Calculated properties

the entrance-channel complex of the protolysis RhCl(PF3)2(g) + CH3CH(CH3)OH(g) → Rh(CH3CH(CH3)O)(PF3)2(g) + HCl(g) (2S+1 = 1) was studied in ωB97X-D3(BJ), where its molar entropy at 298 K and 1 bar referenced to the isolated reactants equals -183.5 J/(mol K) and its Hirshfeld partial charge summed over the first reactant's atoms equals -0.17 e.
the reactant-side complex along the gas-phase abstraction path from ReF$_{6}$ + CH$_{3}$ to ReF$_{5}$ + CH$_{3}$F (triplet) was studied in ωB97X-D3(BJ), where its molar entropy at 298 K and 1 bar referenced to the isolated reactants equals -57.1 J/(mol K), its Hirshfeld partial charge summed over the first reactant's atoms equals 0.00 e and its α minus β electron population on the first reactant's atoms equals 1.03.
Within ωB97X-D3(BJ), an intermediate of the gas-phase insertion CoCl2 + SiF2 → Co(SiClF2)Cl (quartet, with both the old and the new bonds) is found to have a molar entropy at 298 K and 1 bar referenced to the isolated reactants of -140.1 J/(mol K), a Hirshfeld partial charge summed over the first reactant's atoms of 0.00 e and an α minus β electron population on the first reactant's atoms of 2.85.
Within ωB97X-D3(BJ), the encounter complex in the gas-phase protolytic reaction of RhClI$_{2}$ with HI yielding RhI$_{3}$ and HCl (singlet) (remark: a ground state's spin is unsure) is found to have a molar entropy at 298 K and 1 bar referenced to the isolated reactants of -130.8 J/(mol K).
Within ωB97X-D3(BJ), the product complex of the gas-phase silylation Co(Me-amd)2 + Si2H6 → Co(Me-amd)(SiH3) + SiH3N(C(CH3)(NCH3))(CH3) (quartet; Me-amd: N,N'-dimethylacetamidinate) is found to have a molar entropy at 298 K and 1 bar referenced to the isolated reactants of -167.6 J/(mol K), a Hirshfeld partial charge summed over the first reactant's atoms of 0.15 e and an α minus β electron population on the first reactant's atoms of 2.87.
Within ωB97X-D3(BJ), the post-reaction complex of the gas-phase protolysis PtF$_{6}$ + (CH$_{3}$)$_{3}$CNH$_{2}$ → Pt((CH$_{3}$)$_{3}$CNH)F$_{5}$ + HF (triplet) is found to have a molar entropy at 298 K and 1 bar referenced to the isolated reactants of -134.1 J/(mol K), a Hirshfeld partial charge summed over the first reactant's atoms of -0.48 e and an α minus β electron population on the first reactant's atoms of 1.06.
Within ωB97X-D3(BJ), the product complex of the gas-phase protolysis AlF3 + HBr → AlBrF2 + HF (singlet) is found to have a molar entropy at 298 K and 1 bar referenced to the isolated reactants of -111.4 J/(mol K) and a Hirshfeld partial charge summed over the first reactant's atoms of -0.09 e.
an intermediate complex in the ligand exchange WO(CH$_{3}$)Cl$_{3}$ + Al(CH$_{3}$)$_{3}$ → WO(CH$_{3}$)$_{2}$Cl$_{2}$ + Al(CH$_{3}$)$_{2}$Cl in the gas phase (singlet, with both the old and the new bonds) was studied in ωB97X-D3(BJ), where its molar entropy at 298 K and 1 bar referenced to the isolated reactants equals -188.9 J/(mol K) and its Hirshfeld partial charge summed over the first reactant's atoms equals 0.13 e.
the encounter complex for gas-phase conversion of InF$_{3}$ and SiH(CH$_{3}$)$_{3}$ into InHF$_{2}$ and SiF(CH$_{3}$)$_{3}$ by ligand exchange (singlet) was studied in ωB97X-D3(BJ), where its molar entropy at 298 K and 1 bar referenced to the isolated reactants equals -136.7 J/(mol K), its In···Si separation in the additional bonding contact between the reactants equals 3.12 angstrom, its In–Si Mayer BO (additional inter-reactant bond) equals 0.14 and its Hirshfeld partial charge summed over the first reactant's atoms equals -0.26 e.
the reactant complex of the gas-phase abstraction Ru(C2H5)Cp(CO)2 + Cl → Ru(CH3CH)Cp(CO)2 + HCl (doublet) was studied in ωB97X-D3(BJ), where its molar entropy at 298 K and 1 bar referenced to the isolated reactants equals -115.6 J/(mol K), its Ru···Cl separation in the additional bonding contact between the reactants equals 2.70 angstrom, its Ru–Cl Mayer BO (additional inter-reactant bond) equals 0.58, its Hirshfeld partial charge summed over the first reactant's atoms equals 0.35 e and its α minus β electron population on the first reactant's atoms equals 0.74.
the product complex of the gas-phase protolysis Ni(CH2CHCH2)Cp + HN(CH3)2 → Ni(N(CH3)2)Cp + CH3CHCH2 (singlet) was studied in ωB97X-D3(BJ), where its molar entropy at 298 K and 1 bar referenced to the isolated reactants equals -173.8 J/(mol K) and its Hirshfeld partial charge summed over the first reactant's atoms equals 0.17 e.
Within ωB97X-D3(BJ), the reactant complex of the gas-phase oxidative addition NbCp(CO)3 + SiH2Cl2 → NbH(SiHCl2)Cp(CO)3 (singlet) is found to have a molar entropy at 298 K and 1 bar referenced to the isolated reactants of -169.3 J/(mol K), a Nb···Cl separation in the additional bonding contact between the reactants of 2.70 angstrom, a Nb–Cl Mayer BO (additional inter-reactant bond) of 0.34 and a Hirshfeld partial charge summed over the first reactant's atoms of -0.19 e.
Within ωB97X-D3(BJ), the encounter complex in the gas-phase protolytic reaction of Mo(CH$_{3}$O)$_{2}$Cl$_{2}$ with CH$_{3}$OH yielding Mo(CH$_{3}$O)$_{3}$Cl and HCl (triplet) is found to have a molar entropy at 298 K and 1 bar referenced to the isolated reactants of -170.2 J/(mol K), a Hirshfeld partial charge summed over the first reactant's atoms of -0.21 e and an α minus β electron population on the first reactant's atoms of 1.96.
Within ωB97X-D3(BJ), the Nb(OH)2Cl3···H2O precursor complex on the gas-phase protolysis pathway to Nb(OH)3Cl2 + HCl (2S+1 = 1) is found to have a molar entropy at 298 K and 1 bar referenced to the isolated reactants of -128.6 J/(mol K) and a Hirshfeld partial charge summed over the first reactant's atoms of -0.17 e.
Within ωB97X-D3(BJ), the encounter complex for gas-phase conversion of CoCl$_{2}$ and Si$_{2}$H$_{6}$ into CoHCl and SiH$_{3}$SiH$_{2}$Cl by ligand exchange (quartet) is found to have a molar entropy at 298 K and 1 bar referenced to the isolated reactants of -139.0 J/(mol K), a Co···Si separation in the additional bonding contact between the reactants of 2.75 angstrom, a Co–Si Mayer BO (additional inter-reactant bond) of 0.23, a Co···H separation in the additional bonding contact between the reactants of 1.93 angstrom, a Co–H Mayer BO (additional inter-reactant bond) of 0.21 and a Hirshfeld partial charge summed over the first reactant's atoms of -0.25 e.
Within ωB97X-D3(BJ), the encounter complex in the gas-phase protolytic reaction of RuOF$_{4}$ with CH$_{3}$OH yielding RuO(CH$_{3}$O)F$_{3}$ and HF (singlet) is found to have a molar entropy at 298 K and 1 bar referenced to the isolated reactants of -145.5 J/(mol K) and a Hirshfeld partial charge summed over the first reactant's atoms of -0.15 e.
Within ωB97X-D3(BJ), the encounter complex in the gas-phase protolytic reaction of WOCl$_{3}$F with HF yielding WOCl$_{2}$F$_{2}$ and HCl (singlet) is found to have a molar entropy at 298 K and 1 bar referenced to the isolated reactants of -121.0 J/(mol K) and a Hirshfeld partial charge summed over the first reactant's atoms of -0.11 e.
the product complex of the gas-phase protolysis TaCp(CO)4 + HCOOH → Ta(HCOO)(CO)4 + CpH (singlet) was studied in ωB97X-D3(BJ), where its molar entropy at 298 K and 1 bar referenced to the isolated reactants equals -174.4 J/(mol K) and its Hirshfeld partial charge summed over the first reactant's atoms equals 0.32 e.
the encounter complex in the gas-phase protolytic reaction of ZrCl$_{2}$F$_{2}$ with HF yielding ZrClF$_{3}$ and HCl (singlet) was studied in ωB97X-D3(BJ), where its molar entropy at 298 K and 1 bar referenced to the isolated reactants equals -118.5 J/(mol K) and its Hirshfeld partial charge summed over the first reactant's atoms equals -0.13 e.
Within ωB97X-D3(BJ), an intermediate of the gas-phase ligand exchange Ta(N(CH3)2)5 + SiH2Cl2 → Ta(N(CH3)2)4Cl + SiH2ClN(CH3)2 (singlet, with both the old and the new bonds) is found to have a molar entropy at 298 K and 1 bar referenced to the isolated reactants of -223.5 J/(mol K) and a Hirshfeld partial charge summed over the first reactant's atoms of 0.18 e.
Within ωB97X-D3(BJ) (ωB97X-V for some structures), an intermediate complex in the gas-phase oxidative addition reaction of Ru(CO)$_{3}$ with GeH$_{4}$ yielding RuH(GeH$_{3}$)(CO)$_{3}$ (singlet, with both the old and the new bonds) is found to have a molar entropy at 298 K and 1 bar referenced to the isolated reactants of -152.8 J/(mol K).
Within ωB97X-D3(BJ), the product adduct in the gas-phase ligand-exchange reaction of WBr5 with Al(CH3)3 to give W(CH3)Br4 and Al(CH3)2Br (2S+1 = 2) is found to have a molar entropy at 298 K and 1 bar referenced to the isolated reactants of -192.9 J/(mol K), a Br···Al separation in the additional bonding contact between the reactants of 2.47 angstrom, a Br–Al Mayer BO (additional inter-reactant bond) of 0.56, a Hirshfeld partial charge summed over the first reactant's atoms of 0.06 e and an α minus β electron population on the first reactant's atoms of 1.00.
the reactant complex of the gas-phase ligand exchange Mo(CH3)F5 + Al(CH3)3 → Mo(CH3)2F4 + Al(CH3)2F (singlet) was studied in ωB97X-D3(BJ), where its molar entropy at 298 K and 1 bar referenced to the isolated reactants equals -169.8 J/(mol K) and its Hirshfeld partial charge summed over the first reactant's atoms equals 0.25 e.
Within ωB97X-D3(BJ), the complex of ReHCl$_{4}$ with Al(CH$_{3}$)$_{2}$Cl formed when ReCl$_{5}$ and AlH(CH$_{3}$)$_{2}$ exchange ligands in the gas phase (triplet) is found to have a molar entropy at 298 K and 1 bar referenced to the isolated reactants of -169.6 J/(mol K), a Cl···Al separation in the additional bonding contact between the reactants of 2.31 angstrom, a Cl–Al Mayer BO (additional inter-reactant bond) of 0.61, a Hirshfeld partial charge summed over the first reactant's atoms of -0.04 e and an α minus β electron population on the first reactant's atoms of 2.00.
the encounter complex for gas-phase conversion of MoI$_{4}$ and SiCl$_{4}$ into MoClI$_{3}$ and SiCl$_{3}$I by ligand exchange (triplet) was studied in ωB97X-D3(BJ), where its molar entropy at 298 K and 1 bar referenced to the isolated reactants equals -132.0 J/(mol K), its Hirshfeld partial charge summed over the first reactant's atoms equals -0.01 e and its α minus β electron population on the first reactant's atoms equals 2.00.
the entrance-channel complex of the protolysis GaF$_{3}$(g) + CH$_{3}$C(O)OH(g) → Ga(CH$_{3}$C(O)O)F$_{2}$(g) + HF(g) (singlet) was studied in ωB97X-D3(BJ), where its molar entropy at 298 K and 1 bar referenced to the isolated reactants equals -164.0 J/(mol K) and its Hirshfeld partial charge summed over the first reactant's atoms equals -0.23 e.
Within ωB97X-D3(BJ), the product complex of the gas-phase ligand exchange InHCl2 + SiH4 → InH2Cl + SiH3Cl (singlet) is found to have a molar entropy at 298 K and 1 bar referenced to the isolated reactants of -122.7 J/(mol K) and a Hirshfeld partial charge summed over the first reactant's atoms of -0.06 e.
the reactant complex of the gas-phase protolysis MoH(CH3O)Cp2 + CH3OH → Mo(CH3O)2Cp2 + H2 (singlet) was studied in ωB97X-D3(BJ), where its molar entropy at 298 K and 1 bar referenced to the isolated reactants equals -145.6 J/(mol K) and its Hirshfeld partial charge summed over the first reactant's atoms equals 0.12 e.
Within ωB97X-D3(BJ), the encounter complex for gas-phase conversion of HfF$_{4}$ and SiCl(CH$_{3}$)$_{3}$ into HfClF$_{3}$ and SiF(CH$_{3}$)$_{3}$ by ligand exchange (singlet) is found to have a molar entropy at 298 K and 1 bar referenced to the isolated reactants of -142.8 J/(mol K) and a Hirshfeld partial charge summed over the first reactant's atoms of -0.24 e.
the reactant complex for HfI$_{4}$ + Si(OH)(CH$_{3}$)(OSiH$_{3}$)$_{2}$ → Hf(OSi(CH$_{3}$)(OSiH$_{3}$)$_{2}$)I3 + HI in the gas phase (singlet; second reactant: a molecular model of a silanol beside a methyl; surface modeled: a low-k organosilicate) was studied in ωB97X-D3(BJ), where its molar entropy at 298 K and 1 bar referenced to the isolated reactants equals -212.4 J/(mol K), its Hf···O separation in the additional bonding contact between the reactants equals 2.33 angstrom, its Hf–O Mayer BO (additional inter-reactant bond) equals 0.29 and its Hirshfeld partial charge summed over the first reactant's atoms equals -0.24 e.
Within ωB97X-D3(BJ), the reactant complex of the gas-phase ligand exchange Ti(N(CH3)2)3Cp + Al(CH3)3 → Ti(N(CH3)2)2(CH3)Cp + Al(N(CH3)2)(CH3)2 (singlet) is found to have a molar entropy at 298 K and 1 bar referenced to the isolated reactants of -239.0 J/(mol K) and a Hirshfeld partial charge summed over the first reactant's atoms of 0.36 e.
the product complex of the gas-phase protolysis Mo((CH3)3CN)2(N(CH3)2)2 + HCOOH → Mo((CH3)3CN)2(N(CH3)2)(HCOO) + HN(CH3)2 (singlet) was studied in ωB97X-D3(BJ), where its molar entropy at 298 K and 1 bar referenced to the isolated reactants equals -207.3 J/(mol K) and its Hirshfeld partial charge summed over the first reactant's atoms equals 0.27 e.